DFT results

- trigonal Se in P3121, No. 152, +1.5% [1-100] uniaxial strain: MACE-MPA-0+D3(BJ) (machine-learned potential) strain energy Es 0.256 meV/atom, σ_uniaxial (tensile > 0) 0.193 GPa
- BaSi2 in P6/mmm, No. 191: HSE06 hybrid DFT lowest Γ-point phonon frequency excluding acoustic modes (imaginary reported as negative) -118.3 cm⁻¹
- Ti2Pt in I4/mmm, No. 139: DFT-LDA volume 15.1 A^3/atom
- Pb4SnTe5 in R-3m, -3% biaxial strain in the (0001) plane: r2SCAN+rVV10 volume 32.7 A^3/atom
- SrPdPt3Ag in R3m, No. 160: DFT (PBEsol) formation energy -0.41 eV atom⁻¹
- ordered Ba0.5Ca0.5 in P4/mmm, No. 123: r2SCAN meta-GGA crystal density 2.697 g/cm³, average nearest-neighbor distance 4.140 angstrom, cell length a 4.779 angstrom, c-axis lattice parameter 4.783 angstrom, mean Ca-site bond distance (CN = 8) 4.140 angstrom
- RbTaSI2Cl2 in C2, No. 5: HSE06 hybrid DFT theoretical energy band gap 2.54 eV
- HgBe3S2Se2 in Cmm2, No. 35: r2SCAN meta-GGA volume 18.5 A^3/atom
- Sr4O3F2 in C2/m, No. 12: HSE06 hybrid DFT theoretical energy band gap 4.79 eV
- HgB2C8N8 in P-3m1, No. 164, -3% biaxial strain parallel to (0001): rVV10 volume 16.0 A^3/atom
- BaAg2SiSe4 in I-42m, +1% biaxial strain in the (001) plane: HISS lowest Γ-point phonon frequency excluding acoustic modes (imaginary reported as negative) 22.45 cm⁻¹
- K5CuO4 in C2/m: DFT (PBEsol) volume 18.9 A^3/atom